crystal, space group, functional, remark, ΔE_mix vs. Fm-3m BaF2 and Fm-3m BaCl2 [meV per atom]
Ba2Cl3F, Pn-3m, DFT-LDA, doubtful: the cell and its end members may not have kept one structure, 133.4